{"formula": "N dangling bond (backed by two Si) with O in place of the N near the interface of Si4O5N2 on Si(001)", "case": "in the amorphous Si4O5N2, 3.7 Å away from interface 2", "xc": "HSE06 hybrid DFT", "remark": "one site in one model; not checked against measurements", "passivation reaction energy (negative if exothermic) exchanging atoms with O2 molecules and N2 molecules (Fermi level at mid-gap of Si) [eV]": -4.65}
{"formula": "amorphous SiO2 surface bearing 4.1 OH groups per nm²", "case": "reaction O-H* + Hf(MeCp)2Me(OMe) → O-Hf(MeCp)2(OMe)* + CH4 (Hf(MeCp)2Me(OMe) = methoxo(methyl)bis(methylcyclopentadienyl)hafnium) at a full inhibitor layer of trimethoxy(propyl)silane (bound by Si(nPr)(OMe)3 + H* → SiC5H13O2* + CH4O; 2.8 per nm²), 1.45 nm² supercell", "xc": "rev-vdW-DF2//r²SCAN+rVV10", "remark": "not checked against measurements; a structure isn't fully relaxed; from a constrained structure, not a true saddle; one patch of a glass that a learned potential made; the slab has a lower form", "E_TS − E(separated reactants) [eV]": 3.82, "barrier height measured from the adsorbed state [eV]": 4.48, "change in transition-state energy on inhibition, inhibited minus uninhibited, most favourable site on each surface [eV]": 4.54}
{"formula": "substitutional Se at the Σ5(310)[001] symmetric tilt grain boundary in fcc Cu", "case": "1 Se per 0.20 nm² of GB, tension ⊥ GB, 0 K, fixed lateral cell, 40-site bicrystal, min. lateral size 3.6 Å, GB–GB distance 12 Å, ε = 0 at the clean bicrystal's length", "xc": "r2SCAN meta-GGA", "distance between the Cu-Cu neighbours that the load stretches most (at 0% strain) [Å]": 2.80, "radius of the largest empty sphere between nuclei at 0% strain [angstrom]": 2.1}
{"formula": "the reaction cyclo[CH(SiCl)CHCHCHCH]* → (Cp)* + SiCl* on Si-terminated ZrSi2(021) (axes c < a < b)", "xc": "rev-vdW-DF2", "remark": "this method missed its lab check", "E_a from the adsorbed reactant [eV]": 0.28}